Computed values

G0W0 from r2SCAN run on Ac₃GaO₆ (Cmc2₁, #36), start: r²SCAN finished: minimum direct G0W0 band gap (r2SCAN starting point) = 5.46 eV, difference between the direct and fundamental band gaps (G0W0 from r2SCAN) = 0.10 eV
G0W0 from r2SCAN run on RbTaOCl₄ (P4, #75), start: r²SCAN finished: minimum direct G0W0 band gap (r2SCAN starting point) = 5.64 eV, difference between the direct and fundamental band gaps (G0W0 from r2SCAN) = 0.15 eV
G0W0 from r2SCAN run on Cs₄LuSc₃O₈ (P1, #1) finished: minimum direct G0W0 band gap (r2SCAN starting point) = 5.73 eV, difference between the direct and fundamental band gaps (G0W0 from r2SCAN) = 0.00 eV
G0W0 from r2SCAN run on K₂AuSb (Cmcm, #63), start: r²SCAN finished: minimum direct G0W0 band gap (r2SCAN starting point) = 2.00 eV, difference between the direct and fundamental band gaps (G0W0 from r2SCAN) = 0.12 eV
G0W0 from r2SCAN run on ZrRhP (F4̄3m, #216) finished: minimum direct G0W0 band gap (r2SCAN starting point) = 2.09 eV, difference between the direct and fundamental band gaps (G0W0 from r2SCAN) = 0.23 eV
G0W0 from r2SCAN run on PdBrCl (P3m1, #156) finished: minimum direct G0W0 band gap (r2SCAN starting point) = 2.31 eV, difference between the direct and fundamental band gaps (G0W0 from r2SCAN) = 0.06 eV
G0W0 from r2SCAN run on CsGaO2 (I-42d) finished: minimum direct G0W0 band gap (r2SCAN starting point) = 5.82 eV, difference between the direct and fundamental band gaps (G0W0 from r2SCAN) = 0.00 eV
G0W0 from r2SCAN run on tricalcium dibismuthide (Ca₃Bi₂) (P3̄m1, #164), start: r²SCAN finished: minimum direct G0W0 band gap (r2SCAN starting point) = 1.38 eV, difference between the direct and fundamental band gaps (G0W0 from r2SCAN) = 0.00 eV